{"compound": "amorphous InGaZnO4", "system": "Ga atom (bonded to 5 O; 3.49 Å from the defect) at interstitial H (charge -1; as a hydroxyl; nearest metals Zn at 2.2 Å, Zn at 2.3 Å, Ga at 2.4 Å, In at 2.7 Å and In at 3.0 Å)", "method": "r2SCAN", "remark": "not checked against measurements; a learned potential made the glass; it may ionize in a larger cell; metals trap two of the electrons, and in HSE06 such forms are almost never as stable as charge +1; includes a lasting rearrangement of the glass; without the cell's charged background, about 0.2 eV higher per unit of positive charge; with the core hole its sign may differ", "Ga 1s BE shift (initial state only) vs. mean Ga BE of the defect-free film [eV]": -0.08, "Ga 1s binding energy shift in the initial-state approximation, relative to the same atom without the defect [eV]": -0.12}